First-principles data

compound	case	functional	remark	surface energy σ [J/m^2]
tetragonal AgInS₂(1 1 0) surface	8.2 Å film	PBE	doubtful: it includes the strain energy of another functional's geometry	0.33